* CdK₂SiTe₄, (100) film, approximately 13 Å thick, indexed in the unit cell of the ordered structure: HSE06 hybrid DFT E_vac − E_CBM 3.73 eV
* SnPb₄SSe₄ (C2/m, #12), (1 1 0) facet, 8.1 Å thick film: r2SCAN meta-GGA E_vac − E_CBM 3.56 eV
* Mn₂CdBr₆, substitutional Se on the Br site in a sheet, sublattice concentration 1/24: r2SCAN meta-GGA E_vac − E_CBM 5.98 eV
* AlSb (P4₂/mnm, #136), (1 0 0) facet, 11.2 Å thick film: optPBE-vdW E_vac − E_CBM 4.78 eV [measured: AlSb (zincblende, F-43m): electron affinity 3.65 eV]
* ZnBeS₂ (Pmn2₁, #31), (0 1 0) facet, 7.2 Å thick film: DFT (PBEsol) E_vac − E_CBM 3.07 eV
* Y₂CI₂ (P-3m1, #164), sheet, 2L: r²SCAN+D3(BJ) E_vac − E_CBM 4.51 eV
* Al₂GaAs₃ (Cmc2₁, #36), (0 1 0) facet, 10.4 Å thick film: PBEsol+D3(BJ) E_vac − E_CBM 3.80 eV
* HfSe₃ (P2₁/m, #11), sheet, 3L: DFT-LDA E_vac − E_CBM 5.14 eV
* ZrCa₂O₄ (Pbam, #55), (0 1 0) facet, 4.9 Å thick film: DFT (PBEsol) E_vac − E_CBM 1.58 eV
* double perovskite TaAlCa₂O₆, (0 1 0) facet, 10.8 Å thick film: HSE06 hybrid DFT E_vac − E_CBM 1.93 eV
* HgCd₂Te₃ (Pmn2₁, #31), (1 0 0) facet, 9.2 Å thick film: r2SCAN meta-GGA E_vac − E_CBM 3.94 eV
* ZnLi₄N₂ (R-3m, #166), (11-20) facet, 5.4 Å thick film: DFT (PBEsol) E_vac − E_CBM 2.81 eV
* SnPb₂S₃, (100) film, around 8 Å thick, {110} surface in the parent cubic setting, substitutional Hg on the outermost Pb sites: LDA+U E_vac − E_CBM 5.00 eV
* AlInSe₂ (I4/mcm, #140), (1 0 0) facet, 4.1 Å thick film: r2SCAN meta-GGA E_vac − E_CBM 5.38 eV
* orange HgI₂ (I4₁/amd, #141), sheet, 1-layer: r²SCAN+D3(BJ) E_vac − E_CBM 4.35 eV
* SnHfO₄, (001) film, approximately 10 Å thick, indexed in the unit cell of the ordered structure: DFT (PBEsol) E_vac − E_CBM 4.45 eV
* Al₂PSb (I-42d, #122), (1 1 0) facet, 4.1 Å thick film: r2SCAN meta-GGA E_vac − E_CBM 3.63 eV
* Bi₂S₂Se (Immm, #71), (0 1 0) facet, 8.3 Å thick film: N12-SX E_vac − E_CBM 4.19 eV
* Rb2HOBr (P21/m), (010) surface, 8.8 Å film: PBEsol+D3(BJ) E_vac − E_CBM 1.57 eV
* ZrHfSSe₃, sheet: r²SCAN+D3(BJ)-ATM E_vac − E_CBM 5.09 eV
* AlCuSSe (Cc, #9), (0 1 0) facet, 11.5 Å thick film: HLE16 E_vac − E_CBM 4.44 eV
* AuLaSrGe (F-43m, #216), (1 1 0) facet, 10.6 Å thick film: r²SCAN+SOC E_vac − E_CBM 2.75 eV
* PbMn2Br6 (C2/m), sheet, 2 layers: HSE06+D3(BJ) E_vac − E_CBM 3.36 eV
* Zn₃MgS₄ (Cm, #8), (0 1 0) facet, 7.7 Å thick film: HISS E_vac − E_CBM 2.90 eV